Calculated properties

r²SCAN on HSE06 geometries run on 4H-SiC, vanadium at the silicon position neighboring gallium at the silicon position, 4H polytype, charge -1, spin 1/2, on the hexagonal site of Si and the quasi-cubic site of Si, about Cs symmetry, nucleus: C with 3 Si at 1.86 to 1.88 Å and 1 V at 1.98 Å, 1.98 Å from the atom with the most spin (remark: in a test radical the isotropic part was over 25% off the all-electron value) finished: isotropic ¹³C hyperfine coupling constant = -16.1 MHz, ¹³C anisotropic hyperfine parameter b (A∥ = a + 2b) = -1.09 MHz
PBEsol on HSE06 geometries run on C (Fd-3m), O on C's site next to a vacancy of C, charge +1, spin 1/2, about Cs symmetry, nucleus: C with 4 C at 1.54 to 1.57 Å, 4.39 Å from the atom with the most spin, mean of 2 alike (remark: may be spin-contaminated) finished: isotropic ¹³C hyperfine coupling constant = -6.64 MHz, ¹³C anisotropic hyperfine parameter b (A∥ = a + 2b) = -1.37 MHz, site spin magnetisation (Voronoi-cell integration) = -0.011 electrons